Calculated properties

the cleavage of the Si–N bond in the silicon nitride model cluster Si(NH2)3-NH2 by aqueous HF2⁻ in the presence of NH4⁺ (extra explicit H2O: 3, etchant: 1 mol/L, preassociated, mechanism: associative) was studied in ωB97M-V/C-PCM//B3LYP-D4 (remark: this method missed its lab check), where its free energy of the pre-reaction complex with respect to the isolated reactants at 25 °C equals 17.5 kJ/mol, its Gibbs free energy change at 25 °C from the separated reactants to transition state 1 (Si-F bond-forming step) equals 45.3 kJ/mol, its ΔG for forming the first intermediate, an adduct, from the separate reactants at 25 °C equals -14.4 kJ/mol, its relative free energy of the second transition structure (H transfer) at 25 °C, with the sum of the isolated reactants set to zero equals -3.3 kJ/mol, its Gibbs free energy of the second intermediate (adduct) relative to the separated reactants at 25 °C equals -28.1 kJ/mol and its Gibbs free energy of TS3 (Si-N bond cleavage) relative to the separated reactants at 25 °C equals 1.0 kJ/mol.
the gas-phase dissociation GeMe3(OtBu)⁺ → GeMe3 + OtBu⁺ (rearranged) was studied in ωB97M-V//ωB97X-D3(BJ) (remark: not checked against measurements), where its 0 K dissociation energy equals 1.27 eV.